Simulation summary

| compound | symmetry | case | functional | ⟨d_NN⟩ [angstrom] | separation of the outermost nuclei along the surface normal [angstrom] | average interlayer spacing [angstrom] |
|---|---|---|---|---|---|---|
| TaTe2 | P63/mmc | sheet, 4 layers | PBE+D3(BJ) | 2.787 | 23.52 | 6.610 |